Computed values

When a neutral Fe vacancy in lanthanum ferrite (Imma, No. 74) (supercell of 40 atoms) is calculated with PBEsol+DMFT, the largest persistent d-electron local moment in the paramagnet is 4.479 μ_B and the maximum short-time (τ = 0) d-shell moment is 4.535 μ_B. When a Ge substitutional on As in BaMn2PAs (I4mm, No. 107) (1 out of 5) is calculated with PBEsol+DMFT, the largest persistent d-electron local moment in the paramagnet is 2.615 μ_B and the maximum short-time (τ = 0) d-shell moment is 3.046 μ_B. When the (001) face of CrAu8Ag2 (P-1, No. 2) (d_slab = 7.6 Å) is calculated with PBEsol+DMFT (remark: not the ground state), the largest persistent d-electron local moment in the paramagnet is 4.469 μ_B and the maximum short-time (τ = 0) d-shell moment is 4.532 μ_B. We ran PBEsol+DMFT on Co3Ga (Fm-3m) and found that its largest persistent d-electron local moment in the paramagnet is 1.693 μ_B and its maximum short-time (τ = 0) d-shell moment is 1.912 μ_B. We ran PBEsol+DMFT on a Na substitutional on La in La2Cu2O5 (Pbam, No. 55) (1 out of 8) and found that its largest persistent d-electron local moment in the paramagnet is 0.369 μ_B and its maximum short-time (τ = 0) d-shell moment is 0.879 μ_B. We ran PBEsol+DMFT on the (100) face of LaRuNiAs2 (P4/nmm, No. 129) (d_slab = 4.2 Å) and found that its largest persistent d-electron local moment in the paramagnet is 0.334 μ_B, its maximum short-time (τ = 0) d-shell moment is 1.570 μ_B and its quasiparticle mass enhancement is 1.309. When Sr3Fe3Si2NbO14 (P321, No. 150) is calculated with PBEsol+DMFT (remark: not the ground state), the largest persistent d-electron local moment in the paramagnet is 4.682 μ_B and the maximum short-time (τ = 0) d-shell moment is 4.712 μ_B. When an In substitutional on vanadium in B2 VRu (In doping level: 25%) is calculated with PBEsol+DMFT, the largest persistent d-electron local moment in the paramagnet is 0.421 μ_B and the maximum short-time (τ = 0) d-shell moment is 1.871 μ_B. We ran PBEsol+DMFT on Ir5Ni (P4/mmm, No. 123) and found that its largest persistent d-electron local moment in the paramagnet is 0.125 μ_B, its maximum short-time (τ = 0) d-shell moment is 1.063 μ_B and its quasiparticle mass enhancement is 1.106. When a neutral W vacancy in WRh5 (P-62m, No. 189) (supercell of 36 atoms) is calculated with PBEsol+DMFT, the largest persistent d-electron local moment in the paramagnet is 0.145 μ_B and the maximum short-time (τ = 0) d-shell moment is 1.311 μ_B. When Cu2NiGeO5 (C2/m, No. 12) is calculated with PBEsol+DMFT, the largest persistent d-electron local moment in the paramagnet is 1.884 μ_B and the maximum short-time (τ = 0) d-shell moment is 1.915 μ_B. We ran PBEsol+DMFT on the (110) surface of CrMnRuSb (F-43m) (4.3 Å film) and found that its largest persistent d-electron local moment in the paramagnet is 3.941 μ_B and its maximum short-time (τ = 0) d-shell moment is 4.098 μ_B. When MnCrIr6 (P-6m2, No. 187) is calculated with PBEsol+DMFT, the largest persistent d-electron local moment in the paramagnet is 1.767 μ_B, the maximum short-time (τ = 0) d-shell moment is 2.667 μ_B and the quasiparticle mass enhancement is 1.872. We ran PBEsol+DMFT on a Sb substitutional on Ga in MAX-phase V2GaC (1 out of 8) and found that its largest persistent d-electron local moment in the paramagnet is 0.161 μ_B and its maximum short-time (τ = 0) d-shell moment is 1.805 μ_B. We ran PBEsol+DMFT on an Al substitutional on Ni (site 2 of 3) in Fe3Pt2Ni5 (P4/mmm, No. 123) (Al doping level: 20%) and found that its largest persistent d-electron local moment in the paramagnet is 2.441 μ_B and its maximum short-time (τ = 0) d-shell moment is 2.707 μ_B. When the (110) face of FeCoZn (I4mm, No. 107) (d_slab = 10.1 Å) is calculated with PBEsol+DMFT, the largest persistent d-electron local moment in the paramagnet is 2.426 μ_B and the maximum short-time (τ = 0) d-shell moment is 2.656 μ_B.